Computed values

When a freestanding sheet of InCrS3 (space group Cmc21) (thickness 1 layer) is calculated with HSE12s, the theoretical band gap is 2.29 eV. When a neutral vacancy on the zinc sublattice (V_Zn) in RhCoZnAl (space group F-43m) (32-atom cell, μ_i = μ_i(pure element)) is calculated with SevenNet-l3i5 (machine-learned potential), the defect formation energy is 2.11 eV. We ran DFT (PBEsol) on a neutral vacancy on the zinc sublattice (V_Zn) in Pd2AgZn (space group Fm-3m) (32-atom host supercell) and found that its density of states within about 0.4 eV of the Fermi level is 0.235 states/eV per atom. When Au3Sb2 (space group P-3m1) is calculated with DFT (r2SCAN), the density of states within about 0.2 eV of the Fermi level is 0.397 states/eV per atom. We ran DFT (r2SCAN) on Zr2O (space group Pnnm) and found that its elastic Debye temperature is 506.5 K. We ran r²SCAN-L on Mg2CdZn2Se5(100) surface (space group I-4m2) (4.1 Å thick film) and found that its electron affinity is 3.37 eV. When a (110) film of Rb2TeO2F4 (about 10 Å thick ({10-10} on the underlying hexagonal axes)) is calculated with DFT-LDA, the electron affinity is 3.19 eV. We ran DFT (PBEsol) on In2SnSiO6 (space group P31m) and found that its hole mass (harmonic mean over directions) is 0.940 m_e, its highest zone-centre vibration of the computed cell is 853.3 cm⁻¹, its median energy of the optical transitions is 6.863 eV and its energy of mixing from InSiO3 and InSnO3 in the P-31m structure is -16.86 meV/atom. When Cu2Ru10Ir15Co9 (space group P31m) (near pair) is calculated with DFT (r2SCAN), the density of states within about 0.4 eV of the Fermi level is 0.936 states/eV per atom, the spin polarisation near the Fermi level is -2.32 %, the net spin moment of the cell is 19.38 μB, the largest spin moment on one atom is 1.989 μB and the interaction energy of the pair (negative for attraction) is -0.020 eV. We ran WC on a neutral nickel-on-silicon antisite defect (Ni_Si) in ZrNi5Si (space group P4/mmm) (28-atom cell, μ_i = μ_i(pure element)) (remark: doubtful: it includes the strain energy of another functional's geometry) and found that its defect formation energy is 2.61 eV. We ran DFT (r2SCAN) on Se substituting for S (site 2 of 3) in LaS2 (space group Pnma) (1 in 32) and found that its lattice constant a is 8.202 Å, its lattice constant b is 16.46 Å, its lattice constant c is 4.164 Å, its mean distance from the doped site to its nearest neighbour is 2.263 Å and its change in volume per atom is 0.395 %. We ran hybrid DFT (HSE06) on a neutral vacancy on the indium sublattice (V_In) (site 4 of 5) in In5Ga2As2Sb5 (space group R3m) (42-atom cell, μ_i = μ_i(pure element)) (remark: doubtful: it includes the strain energy of another functional's geometry) and found that its defect formation energy is 2.87 eV. When Ag2Zn8Ga(001) surface (space group C2/m) (19.0 Å thick film) is calculated with HISS (remark: doubtful: it includes the strain energy of another functional's geometry), the surface energy is 0.94 J/m². When Rb3KIn4Sb4H4 (space group R3m) is calculated with AM05 (remark: doubtful: it includes the strain energy of another functional's geometry), the energy of formation is -0.32 eV per atom. We ran r²SCAN+rVV10 on MnNb2S6 (space group C2/m) (remark: not the ground state) and found that its energy of formation is -1.11 eV per atom. We ran DFT (r2SCAN) on SrSi2-type BaSi2(001) surface (8.3 Å thick film) and found that its mean distance to the nearest neighbour is 2.662 Å, its distance between the film's outermost nuclei is 6.924 Å and its shortest distance between two atoms is 2.306 Å. When neutral hydrogen in an interstitial position (H_i) in Al3As2Sb (space group Pm) (48-atom cell, μ_i = μ_i(pure element)) is calculated with r²SCAN+D3(BJ)-ATM (remark: doubtful: it includes the strain energy of another functional's geometry), the defect formation energy is 1.61 eV. We ran OFR2 on As substituting for P in MgPt5P (space group P4/mmm) (1 in 4) and found that its density of states within about 0.4 eV of the Fermi level is 0.421 states/eV per atom. When scandium-site tantalum (Ta_Sc) in ScIrGa2 (space group P21/m) (1 out of 8) is calculated with DFT (PBEsol), the density of states within about 0.4 eV of the Fermi level is 0.546 states/eV per atom. We ran DFT (r2SCAN) on nitrogen-site oxygen (O_N) (site 1 of 5) in TaW3MoN5 (space group P3m1) (1 out of 20) and found that its density of states within about 0.4 eV of the Fermi level is 0.393 states/eV per atom. When Mg2Pb3S3Se2(11-20) surface (space group R3m) (8.1 Å thick film) is calculated with MS2 (remark: doubtful: it includes the strain energy of another functional's geometry), the surface energy is 0.39 J/m². We ran DFT (r2SCAN) on Mg8Si3Ge (space group Pm-3m) and found that its density is 2.296 g/cm³, its mean distance to the nearest neighbour is 2.742 Å, its lattice constant a is 6.334 Å, its mean distance from Ge to its 8 nearest neighbours is 2.747 Å and its mean distance from Si to its 8 nearest neighbours is 2.741 Å. When Rb2InBiBr4Cl2 (space group P1) is calculated with hybrid DFT (HSE06), the volume is 39.5 Å³ per atom. We ran r²SCAN+SOC on the (0001) surface of TaZn3 (space group P63/mmc) (20.0 Å film) and found that its work function is 4.32 eV. When a neutral gallium-on-arsenic antisite defect (Ga_As) (next to 2 Al, 1 Ga and 1 In) in InGaAlAs3 (space group C2) (36-atom host supercell) is calculated with SCAN+rVV10 (remark: doubtful: the moment doesn't fit the electron count, so bands are partly filled on this k-mesh), the net spin moment of the cell is 0.667 μB and the largest spin moment on one atom is 0.096 μB. When silicon-site aluminum (Al_Si) in linzhiite (FeSi2) (1 out of 36) is calculated with DFT-LDA (remark: doubtful: it includes the strain energy of another functional's geometry), the substitution energy is -0.15 eV. We ran DFT (PBEsol) on Heusler MgNi2In(110) surface (8.6 Å thick film) and found that its work function is 4.30 eV. When ZnAlNO (space group Pmc21) is calculated with DFT (r2SCAN), the lattice constant a is 3.146 Å, the lattice constant b is 5.514 Å and the lattice constant c is 5.085 Å. When neutral hydrogen in an interstitial position (H_i) in B5P2As2Sb (space group R3m) (30-atom host supercell) is calculated with hybrid DFT (HSE06), the theoretical widest gap near the Fermi level is 0.207 eV and the theoretical gap between filled and empty levels is 0.000 eV. We ran r²SCAN+D3(BJ)-ATM+SOC on NbAsO5(100) surface (space group P4/n) (6.6 Å thick film) and found that its ionization potential is 8.41 eV. When oxygen-site hydrogen (H_O) (site 2 of 2) in a sheet of MoO2Cl2 (1 out of 8) is calculated with DFT (r2SCAN), the ionization potential is 6.50 eV. When the (11-20) surface of NiPtO3 (space group R-3) (5.1 Å film) is calculated with SevenNet-l3i5 (machine-learned potential) (remark: not the ground state), the surface energy is 1.30 J/m².